{"compound": "clean TiO₂ anatase (101)", "system": "ordered monolayer of the carboxylic acid C5H10O2 (R-COOH → RCOO* + H*, R = butyl, H* on a surface anion)", "method": "BEEF-vdW on rev-vdW-DF2 geometries", "remark": "this kind of calculation missed its lab check; at one density or more, protons moved, so the layer isn't quite the equation's product", "packing density with the lowest energy per molecule among 2.58, 3.45 and 5.17 [molecules/nm²]": 2.58}
{"compound": "a-Al₂O₃/a-InGaZn₄O₇ stack", "system": "Al atom (bonded to 5 O at 1.79 to 2.07 Å; 2.0 Å from the defect's centre; 1.8 Å into the amorphous Al2O3 from the interface) at an O vacancy with added 2 H (charge +4; 0.1 Å into the amorphous InGaZn4O7 from the interface) in a stack", "method": "HSE06", "remark": "one small model of the interface; includes a wider rearrangement of the stack; the passivant doesn't stay bonded at the defect", "ground-state intrinsic atomic orbital (IAO) charge on the aluminum atom [e]": 1.30}
{"compound": "Pt(111) with 0.9 O per nm² on its terrace", "system": "etch step *Pt + *O → PtO(g) (the Pt is an adatom, and takes O from the terrace), 1.07 nm² cell", "method": "r2SCAN+rVV10", "remark": "not checked against measurements; its electronic state is in doubt", "activation barrier [eV]": 0.60}
{"compound": "beta-Si₃N₄", "system": "point defect Sb_{N}, lowest-energy structure taken separately for each charge", "method": "HSE06", "remark": "not checked against measurements", "trace of the relaxation volume tensor for q = +2, EF at the VBM [Å³]": 20.3, "relaxation volume in charge state +2 with the Fermi level at the conduction band minimum [Å³]": 24.7, "strain derivative of the defect formation energy, dE_f/dε, for biaxial tension in the (001) plane, q = +2, EF at the VBM [meV/%]": -848, "rate of change of formation energy with axial tensile strain, stress applied along [100] only, charge +2, electron chemical potential at the valence band maximum [meV/%]": -245}
{"compound": "Cu at the (101̄1)[12̄10] symmetric tilt grain boundary of hcp Ru", "system": "Ru substitutional site, 1.9 Å off the boundary plane, 1 solute/0.66 nm²", "method": "r²SCAN", "remark": "this method missed its lab check", "solute binding energy relative to a substitutional site in bulk Ru, negative if bound [eV]": -0.21}
{"compound": "originally adsorbate-free amorphous HfO₂ following an uptake of 7.5 HBr per nm²", "system": "removal of one surface atom as H2O(g), 1.20 nm² supercell", "method": "RPBE//r2SCAN+rVV10", "remark": "not checked against measurements; a rebuilt layer, which a real surface needn't reach; an upper bound; one patch of a glass that a learned potential made", "energy of removal at the most favourable site found, using surface ligands where any are needed [eV]": 0.66}
{"compound": "NH-terminated TiN(111) (1 ML of NH on the sites of the next N layer)", "method": "r2SCAN ΔSCF on r2SCAN+rVV10 geometries", "remark": "its lab check passed, but had no case like this; an idealized termination; its calibration, in a metal, may not carry over", "BE(Ti 2p3/2, bulk interior) rel. to EF, calibrated to one expt. line [eV]": 454.73}
{"compound": "the gas-phase reaction W(O)HF3 → WOF2 + HF", "method": "CCSD(T)//PBE0-D3(BJ)", "remark": "not checked against measurements", "ΔH‡ (298 K), one step [kJ mol⁻¹]": 216.3}